Simulation summary

We ran BEEF-vdW, on RPBE's structures on a (001)-oriented surface of Mg-Zr compound Mg5Zr3 (P4/mmm) and found that its adsorption energy of O by BEEF-vdW is -2.05 eV.